[r2SCAN + spin-orbit coupling] orthorhombic RuMg₂Na₂H₈ (Pbam), hole transport (remark: The holes are so heavy that they may hop rather than move in bands, which the calculation assumes): Seebeck coefficient at 600 K (doping 1e+18 per cm³) = 757 μV/K, Seebeck coefficient at 600 K (doping 1e+19 per cm³) = 559 μV/K, Seebeck coefficient at 600 K (doping 1e+20 per cm³) = 361 μV/K, Seebeck coefficient at 600 K (doping 1e+21 per cm³) = 165 μV/K
[r2SCAN + spin-orbit coupling] Sr2ZnWO6 (Fm-3m), holes: Seebeck coefficient at 600 K (doping 1e+18 per cm³) = 772 μV/K, Seebeck coefficient at 600 K (doping 1e+19 per cm³) = 574 μV/K, Seebeck coefficient at 600 K (doping 1e+20 per cm³) = 377 μV/K, Seebeck coefficient at 600 K (doping 1e+21 per cm³) = 186 μV/K
[r2SCAN + spin-orbit coupling] rhombohedral ZnAgF₃ (R-3c), negative charge carriers (e⁻): Seebeck coefficient at 600 K (doping 1e+18 per cm³) = -475 μV/K, Seebeck coefficient at 600 K (doping 1e+19 per cm³) = -280 μV/K, Seebeck coefficient at 600 K (doping 1e+20 per cm³) = -111 μV/K
[r2SCAN + spin-orbit coupling] monoclinic Ca₃N₂ (calcium nitride) (C2/m), hole transport: Seebeck coefficient at 600 K (doping 1e+18 per cm³) = 691 μV/K, Seebeck coefficient at 600 K (doping 1e+19 per cm³) = 493 μV/K, Seebeck coefficient at 600 K (doping 1e+20 per cm³) = 297 μV/K, Seebeck coefficient at 600 K (doping 1e+21 per cm³) = 123 μV/K
[HSE06 + spin-orbit coupling] monoclinic CaP₇ (P2₁/c), negative charge carriers (e⁻): Seebeck coefficient at 600 K (doping 1e+18 per cm³) = -595 μV/K, Seebeck coefficient at 600 K (doping 1e+19 per cm³) = -398 μV/K, Seebeck coefficient at 600 K (doping 1e+20 per cm³) = -210 μV/K, Seebeck coefficient at 600 K (doping 1e+21 per cm³) = -76 μV/K
[HSE06 + spin-orbit coupling] tetragonal ordered Sr₀.₂Ca₀.₈Te (I4/mmm), negative charge carriers (e⁻): Seebeck coefficient at 600 K (doping 1e+18 per cm³) = -564 μV/K, Seebeck coefficient at 600 K (doping 1e+19 per cm³) = -366 μV/K, Seebeck coefficient at 600 K (doping 1e+20 per cm³) = -178 μV/K, Seebeck coefficient at 600 K (doping 1e+21 per cm³) = -52 μV/K
[HSE06 + spin-orbit coupling] tetragonal Sn₂KCl₅ (I4/mcm), negative charge carriers (e⁻): Seebeck coefficient at 600 K (doping 1e+18 per cm³) = -615 μV/K, Seebeck coefficient at 600 K (doping 1e+19 per cm³) = -417 μV/K, Seebeck coefficient at 600 K (doping 1e+20 per cm³) = -231 μV/K, Seebeck coefficient at 600 K (doping 1e+21 per cm³) = -113 μV/K
[r2SCAN + spin-orbit coupling] monoclinic TaSb₂ (tantalum diantimonide) (C2/m), hole transport (remark: The undoped crystal's own electrons and holes change the coefficient by 10 μV/K or more up to 10²⁰ per cm³ at 300 K, up to 10²¹ at 600 K and up to 10²¹ at 900 K, and the second set's often at heavier doping and lower temperature too. Those values, of which some even have their sign reversed, hang on the overlap, and on giving electrons and holes the same relaxation time. HSE06 gives these bands no gap): Seebeck coefficient at 600 K (doping 1e+18 per cm³) = -23 μV/K, Seebeck coefficient at 600 K (doping 1e+19 per cm³) = -22 μV/K, Seebeck coefficient at 600 K (doping 1e+20 per cm³) = -13 μV/K, Seebeck coefficient at 600 K (doping 1e+21 per cm³) = 37 μV/K
[HSE06 + spin-orbit coupling] orthorhombic AgNbO₇Se₂ (Cmcm), hole transport (remark: The holes are so heavy that they may hop rather than move in bands, which the calculation assumes): Seebeck coefficient at 600 K (doping 1e+18 per cm³) = 796 μV/K, Seebeck coefficient at 600 K (doping 1e+19 per cm³) = 598 μV/K, Seebeck coefficient at 600 K (doping 1e+20 per cm³) = 399 μV/K, Seebeck coefficient at 600 K (doping 1e+21 per cm³) = 198 μV/K
[r2SCAN + spin-orbit coupling] InBi (P4/nmm), holes (remark: The undoped crystal's own electrons and holes change the coefficient by 10 μV/K or more up to 10²⁰ per cm³ at 300 K, up to 10²¹ at 600 K and up to 10²¹ at 900 K, and the second set's often at heavier doping and lower temperature too. Those values hang on the overlap, and on giving electrons and holes the same relaxation time. r2SCAN can close a real gap. HSE06 gives these bands no gap): Seebeck coefficient at 600 K (doping 1e+18 per cm³) = 40 μV/K, Seebeck coefficient at 600 K (doping 1e+19 per cm³) = 41 μV/K, Seebeck coefficient at 600 K (doping 1e+20 per cm³) = 47 μV/K, Seebeck coefficient at 600 K (doping 1e+21 per cm³) = 46 μV/K
[r2SCAN + spin-orbit coupling] monoclinic NaH₂AsO₄·H₂O (P2₁/m), negative charge carriers (e⁻): Seebeck coefficient at 600 K (doping 1e+18 per cm³) = -508 μV/K, Seebeck coefficient at 600 K (doping 1e+19 per cm³) = -312 μV/K, Seebeck coefficient at 600 K (doping 1e+20 per cm³) = -136 μV/K
[r2SCAN + spin-orbit coupling] BaLaAgSeS2 (Cmcm), electrons: Seebeck coefficient at 600 K (doping 1e+18 per cm³) = -584 μV/K, Seebeck coefficient at 600 K (doping 1e+19 per cm³) = -386 μV/K, Seebeck coefficient at 600 K (doping 1e+20 per cm³) = -196 μV/K, Seebeck coefficient at 600 K (doping 1e+21 per cm³) = -56 μV/K
[r2SCAN + spin-orbit coupling] monoclinic fergusonite lutetium niobate, hole transport: Seebeck coefficient at 600 K (doping 1e+18 per cm³) = 763 μV/K, Seebeck coefficient at 600 K (doping 1e+19 per cm³) = 565 μV/K, Seebeck coefficient at 600 K (doping 1e+20 per cm³) = 368 μV/K, Seebeck coefficient at 600 K (doping 1e+21 per cm³) = 188 μV/K
[r2SCAN + spin-orbit coupling] rhombohedral ZnBa₂TeO₆ (R-3m), negative charge carriers (e⁻): Seebeck coefficient at 600 K (doping 1e+18 per cm³) = -471 μV/K, Seebeck coefficient at 600 K (doping 1e+19 per cm³) = -277 μV/K, Seebeck coefficient at 600 K (doping 1e+20 per cm³) = -113 μV/K
[r2SCAN + spin-orbit coupling] K4BeP2 (R-3m), electrons: Seebeck coefficient at 600 K (doping 1e+18 per cm³) = -442 μV/K, Seebeck coefficient at 600 K (doping 1e+19 per cm³) = -249 μV/K, Seebeck coefficient at 600 K (doping 1e+20 per cm³) = -91 μV/K
[r2SCAN + spin-orbit coupling] cubic ordered Mg₀.₂₅Cd₀.₇₅Se (P-43m), negative charge carriers (e⁻): Seebeck coefficient at 600 K (doping 1e+18 per cm³) = -335 μV/K, Seebeck coefficient at 600 K (doping 1e+19 per cm³) = -155 μV/K, Seebeck coefficient at 600 K (doping 1e+20 per cm³) = -48 μV/K